gas-phase ion-pair formation e⁻ + GaCl3(thf) → GaCl2(thf)⁺ + Cl⁻ + e⁻, thf: tetrahydrofuran
functional: r2SCAN-D4//ωB97X-D3(BJ)
remark: not checked against measurements
thermodynamic threshold (T = 0 K): 7.26 eV

gas-phase ion-pair formation e⁻ + NEtMe2 → CH2NMe2⁺ + CH3⁻ + e⁻, parent molecule: ethyldimethylamine
functional: ωB97M-V//ωB97X-D3(BJ)
remark: not checked against measurements
thermodynamic threshold (T = 0 K): 8.86 eV

F⁺ fragment ion production via e⁻ + CHFCl2 → CHCl2 + F⁺ + 2e⁻ in the gas phase
functional: CCSD(T)//ωB97X-D3(BJ)
thermodynamic threshold (T = 0 K): 21.95 eV

the gas-phase dissociative electron attachment e⁻ + IrCp(CO)(py) → IrCp(CO)⁻ + pyridine, py: pyridine
functional: ωB97M-V//ωB97X-D3(BJ)
remark: not checked against measurements
thermodynamic threshold (T = 0 K): 0.25 eV

formation of the loosely bound complex SnH(PH3)⁻ and a free H atom by DEA to SnH2(PH3) in the gas phase
functional: CCSD(T)//ωB97X-D3(BJ)
remark: not checked against measurements; a ground state's spin is unsure
thermodynamic threshold (T = 0 K): 1.87 eV

gas-phase dissociative electron attachment e⁻ + InMe3(py) → InMe3⁻ + pyridine, py: pyridine
functional: B2GP-PLYP-D3(BJ)//ωB97X-D3(BJ)
remark: not checked against measurements
thermodynamic threshold (T = 0 K): 0.58 eV

F⁺ fragment ion production via e⁻ + HCOF → HCO + F⁺ + 2e⁻ in the gas phase
functional: CCSD(T)//ωB97X-D3(BJ)
remark: not checked against measurements
thermodynamic threshold (T = 0 K): 22.44 eV

dissociative electron attachment to gas-phase WO2(OH)2 forming OH⁻ and WO2(OH)
functional: r2SCAN-D4//ωB97X-D3(BJ)
remark: not checked against measurements
thermodynamic threshold (T = 0 K): 3.53 eV

the gas-phase dissociative ionization e⁻ + AuCl(C2H4) → Au(C2H4) + Cl⁺ + 2 e⁻
functional: ωB97M-V//ωB97X-D3(BJ)
remark: not checked against measurements
thermodynamic threshold (T = 0 K): 17.50 eV

dissociative electron attachment to gas-phase FeF(CO)3 yielding Fe(CO)3⁻ + F
functional: ωB97M-V//ωB97X-D3(BJ)
remark: not checked against measurements; far from the other functionals; a ground state's spin is unsure
thermodynamic threshold (T = 0 K): 3.32 eV

gas-phase dissociative electron attachment e⁻ + IrCp(CNMe) → Ir(CNMe)⁻ + Cp, CNMe: methyl isocyanide
functional: B2GP-PLYP-D3(BJ)//ωB97X-D3(BJ)
remark: not checked against measurements; a ground state's spin is unsure
thermodynamic threshold (T = 0 K): 2.06 eV

gas-phase dissociative electron attachment e⁻ + SnH2(NMe2) → SnH2 + NMe2⁻
functional: CCSD(T)//ωB97X-D3(BJ)
remark: not checked against measurements
thermodynamic threshold (T = 0 K): 1.10 eV

gas-phase dissociative ionization e⁻ + AsH2Et → AsH2⁺ + C2H5 + 2 e⁻
functional: r2SCAN-D4//ωB97X-D3(BJ)
remark: not checked against measurements
thermodynamic threshold (T = 0 K): 12.00 eV

ion-pair production in the gas phase (e + MoOF2 → MoOF⁺ + F⁻ + e)
functional: CCSD(T)//ωB97X-D3(BJ)
remark: not checked against measurements; some of this molecule's thresholds have a large triples correction
thermodynamic threshold (T = 0 K): 10.70 eV

gas-phase dissociative electron attachment e⁻ + (SiMe2OMe)2O → CH3OSi(CH3)2OSi(CH3)2OCH2 + H⁻, parent molecule: 1,3-dimethoxytetramethyldisiloxane
functional: ωB97M-V//ωB97X-D3(BJ)
remark: not checked against measurements
thermodynamic threshold (T = 0 K): 3.29 eV

Rh(OAc)2⁻ formation through loss of neutral OAc in DEA to gaseous Rh(OAc)3
functional: B2GP-PLYP-D3(BJ)//ωB97X-D3(BJ)
remark: not checked against measurements
thermodynamic threshold (T = 0 K): 1.29 eV

gas-phase dissociative electron attachment e⁻ + ZrCl(OMe) → ZrCl + OCH3⁻
functional: B2GP-PLYP-D3(BJ)//ωB97X-D3(BJ)
remark: not checked against measurements; a ground state's spin is unsure
thermodynamic threshold (T = 0 K): 3.89 eV

gas-phase dissociative electron attachment e⁻ + CrO2HEt → Cr(O)HEt + O⁻
functional: PBE0-D3(BJ)//ωB97X-D3(BJ)
remark: not checked against measurements; the double hybrid and the other functionals disagree
thermodynamic threshold (T = 0 K): 3.48 eV

gas-phase dissociative electron attachment e⁻ + CF3CH=CHF → CF3 + CHF=CH⁻, parent molecule: (E)-1,3,3,3-tetrafluoropropene
functional: B2GP-PLYP-D3(BJ)//ωB97X-D3(BJ)
remark: not checked against measurements
thermodynamic threshold (T = 0 K): 3.19 eV

the gas-phase dissociative electron attachment e⁻ + SiMe2(nBu) → SiMe(nBu) + CH3⁻
functional: PBE0-D3(BJ)//ωB97X-D3(BJ)
remark: not checked against measurements
thermodynamic threshold (T = 0 K): 2.91 eV

the gas-phase dissociative electron attachment e⁻ + TiCl2(OEt) → TiCl2 + OEt⁻
functional: CCSD(T)//ωB97X-D3(BJ)
remark: not checked against measurements
thermodynamic threshold (T = 0 K): 3.14 eV

gas-phase dissociative electron attachment e⁻ + ZnCl(OtBu) → ZnCl + OtBu⁻
functional: PBE0-D3(BJ)//ωB97X-D3(BJ)
remark: not checked against measurements
thermodynamic threshold (T = 0 K): 1.78 eV

gas-phase dissociative ionization e⁻ + Mg(NMe2)2 → Mg(NMe2) + NMe2⁺ + 2 e⁻
functional: ωB97M-V//ωB97X-D3(BJ)
remark: not checked against measurements; a ground state's spin is unsure; the ion is taken intact, though it has a lower isomer
thermodynamic threshold (T = 0 K): 11.73 eV

the gas-phase dissociative ionization e⁻ + OsO3F → OsO2F + O⁺ + 2 e⁻
functional: ωB97M-V//ωB97X-D3(BJ)
remark: not checked against measurements
thermodynamic threshold (T = 0 K): 17.33 eV